Simulation summary

Formula  Symmetry  System  Theory  Result
AuBI4  P-42c  temperature: 300, bands: hse06, carriers: holes, doping: 19  phonons at Γ and the response to a field (r²SCAN+rVV10)  effective polar optical phonon energy 6 meV
Cu3Al  I4/mmm  wavelength: 2480, thickness: 10  r²SCAN, from the optical spectrum  Drude plasma frequency 8.73 eV